Q: What does PBEsol give for TlGe3SbTe5 [No. 8]?
A: The calculated widest band gap in the vicinity of the Fermi level is 0.262 eV and the calculated ε(lowest unoccupied) − ε(highest occupied) is 0.262 eV.

Task: estimate the r2SCAN result for SnV2O6 [No. 8].
Answer: ρ_calc 5.234 g/cm³, avg. NN distance r_NN 1.885 Å, unit-cell parameter a 14.21 Å, b 3.048 Å, cell parameter along the c axis 4.652 Å and lattice angle β of the conventional cell 94.59 degrees

Task: estimate the r2SCAN result for Mn3Ta2Ge [No. 166].
Answer: unit-cell parameter a 4.910 Å and cell parameter along the c axis 11.99 Å

Q: What does sX-LDA give for a (0 0 1)-oriented surface of InCsBr2 [No. 15] (13.3 Å thin film)?
A: The electron affinity χ is 2.06 eV.

Q: What does PBEsol give for a (1 0 0)-oriented surface of AlCa2F8 [No. 12] (4.4 Å thin film)?
A: The E_vac − E_F is 6.82 eV.

Q: What does PBEsol give for Pb2Ru [No. 140]?
A: The electronic density of states near the Fermi level (within about 0.4 eV) is 0.871 states/eV per atom, the polycrystalline shear modulus in the Voigt-Reuss-Hill approximation is 46.68 GPa, the modulus of elasticity (Hill average) is 122.3 GPa, the elastic modulus C11 is 176.3 GPa, the elastic modulus C12 is 66.91 GPa and the elastic modulus C13 is 80.11 GPa.

Q: What does PET-MAD-S 1.6 (machine-learned potential) give for a neutral Pd vacancy defect (site 2 of 2) in Pd4RuSc5 [No. 123] (supercell size: 40 atoms, reference: pure elements)?
A: The formation enthalpy is 2.48 eV.

Task: estimate the GAM result for Pb2TeS [No. 47].
Answer: formation energy from the elements -0.33 eV/atom

Task: estimate the DD-r2SCANH result for a neutral Br vacancy defect (2-fold site) in TeBr4 [No. 15] (30-atom simulation cell).
Answer: calculated ε(lowest unoccupied) − ε(highest occupied) 2.128 eV and total magnetization of the cell 1 μ_B

Q: What does LDA give for a neutral Sn antisite on the Ge site (site 5 of 10) in SnGe5 [No. 156] (Sn-rich case, periodic cell with 48 atoms) (remark: doubtful: it includes the strain energy of another functional's geometry)?
A: The formation enthalpy is 0.06 eV.

Task: estimate the r2SCAN result for the (100) surface of NbCoAl [Pnma] (9.0 Å film).
Answer: electronic density of states near the Fermi level (within about 0.2 eV) 0.815 states/eV per atom

Task: estimate the HSEsol result for neutral B at an interstitial site in AuPt3Ca2Ge4 [No. 115] (30-atom simulation cell).
Answer: electronic density of states near the Fermi level (within about 0.4 eV) 0.329 states/eV per atom

Task: estimate the r2SCAN result for a (11-20)-oriented surface of InAuHf [No. 187] (11.7 Å thin film).
Answer: electronic density of states near the Fermi level (within about 0.2 eV) 0.676 states/eV per atom

Q: What does r2SCAN+D3(BJ) give for In2La4O [No. 139]?
A: The electronic density of states near the Fermi level (within about 0.2 eV) is 0.601 states/eV per atom.

Task: estimate the HSE12s result for a (110) film of RuNi2Cu2Al5 (about 8 Å thick (on the ordered crystal's own axes), with Pt for the outermost Al).
Answer: E_vac − E_F 4.87 eV

Q: What does HSE06 give for Cu replacing Ni in Al9Ni2Ba [No. 191] (sublattice concentration 1/4)?
A: The energy of substitution is 1.85 eV.

Q: What does r2SCAN give for a (0 1 0)-oriented surface of Al2CuAu6 [No. 69] (11.2 Å thin film)?
A: The surface energy is 0.78 J/m2.

Q: What does PET-OMat-S (machine-learned potential) give for the (001) surface of LaCoGe2 [Cmcm] (6.3 Å film)?
A: The surface energy is 1.07 J/m2.

Q: What does PBEsol+SOC give for P replacing Se (next to 1 As and 1 Se) in As2Se5 [No. 43] (sublattice concentration 1/20)?
A: The largest orbital moment magnitude on any atom is 0.002 μ_B.

Q: What does OFR2 give for Zr replacing Ti in MAX-phase GaTi2N (sublattice concentration 1/16)?
A: The electronic density of states near the Fermi level (within about 0.4 eV) is 0.434 states/eV per atom.

Q: What does r2SCAN+SOC give for a neutral N vacancy (site 1 of 5) in Hf5TiCN5 [Pm] (24-atom cell, from the pure elements) (remark: doubtful: it includes the strain energy of another functional's geometry)?
A: The formation enthalpy is 3.36 eV.

Task: estimate the r2SCAN+SOC result for ZrTa4C5 [I4/mmm].
Answer: electronic density of states near the Fermi level (within about 0.2 eV) 0.291 states/eV per atom

Q: What does r2SCAN give for a neutral Ni antisite on the La site in Ga4Ni3PdLa2 [No. 115] (30-atom simulation cell)?
A: The average nearest-neighbor outward relaxation at the defect site is -0.044 Å and the maximum change in position of a host atom is 0.160 Å.

Task: estimate the LDA result for Mn replacing Sc (next to 3 In, 3 Sb and 2 Sc) in In3Sc10Sb3 [No. 189] (sublattice concentration 1/20).
Answer: electronic density of states near the Fermi level (within about 0.4 eV) 0.898 states/eV per atom, spin polarization ratio near the Fermi energy -0.91 %, total magnetization of the cell 2.719 μ_B and largest local magnetic moment (spin contribution) 3.194 μ_B

Q: What does HSE06 give for W2Nb2VCr3C6 [Pm]?
A: The electronic density of states near the Fermi level (within about 0.4 eV) is 0.425 states/eV per atom.

Q: What does HSE12s give for a (0 1 0)-oriented surface of SnBi2FeO6 [No. 14] (9.0 Å thin film)?
A: The total magnetic moment per atom is 0.40 Bohr magnetons per atom.

Q: What does PBEsol+D3(BJ) give for a 2D slab of BiTe2 [No. 12] (2 ML)?
A: The ionization potential is 4.59 eV.

Task: estimate the SevenNet-0 (machine-learned potential) result for the (11-20) surface of AgCu4Al3 [P3m1] (6.8 Å film).
Answer: surface energy 0.94 J/m2

Q: What does MS-PBEl give for β-AlCo?
A: The electronic density of states near the Fermi level (within about 0.4 eV) is 0.462 states/eV per atom.

Task: estimate the HSE06 result for a (10-10)-oriented surface of Ni3Co3W2 [No. 155] (5.8 Å thin film) (remark: doubtful: it includes the strain energy of another functional's geometry).
Answer: surface energy 1.34 J/m2

Q: What does PBEsol give for Ti4N3 [R-3m]?
A: The electronic density of states near the Fermi level (within about 0.2 eV) is 0.581 states/eV per atom.

Q: What does PBEsol give for a neutral Ga-on-Pt antisite in Ir3PtGa4 [P4/mmm] (32-atom cell)?
A: The electronic density of states near the Fermi level (within about 0.4 eV) is 0.328 states/eV per atom.